- single N-for-O substitution in an amorphous oxide with cation composition In:Ga:Zn = 2:1:2, 4-fold O site, pre-defect distances 1.93/1.93 Å to Zn and 2.16/2.22 Å to In: HSE (remark: a learned potential made the glass; not checked against measurements, and a related check on crystals missed; one site in one model) reaction energy ΔE for V_O (charge 0) + ½N₂ → filled site (charge -1) with EF at the conduction band minimum (negative if favourable) 0.08 eV, reaction energy ΔE for V_O (charge +2) + ½N₂ → filled site (charge -1) with EF at the conduction band minimum (negative if favourable) -0.14 eV
- fluorine-on-oxygen substitutional defect in Ga₂O₃ (amorphous), at an O site with original Ga–O bond lengths of 1.81, 1.89 and 1.90 Å: HSE (remark: a learned potential made the glass; not checked against measurements; one site in one model) reaction energy ΔE for V_O (charge 0) + ½F₂ → filled site (charge +1) with EF at the conduction band minimum (negative if favourable) -3.21 eV, reaction energy ΔE for V_O (charge +2) + ½F₂ → filled site (charge +1) with EF at the conduction band minimum (negative if favourable) -6.26 eV